PtNiS4 (space group P2/m, #10), temperature: 600 K by r2SCAN+rVV10 -> frequency below which heat is carried in 100 nm grains (50%) 93 cm-1, frequency below which heat is carried in 100 nm grains (90%) 176 cm-1
La4FeGa3O12 (space group P-1), at 300 K by r2SCAN+U -> frequency below which heat is carried in 100 nm grains (50%) 71 cm-1, frequency below which heat is carried in 100 nm grains (90%) 338 cm-1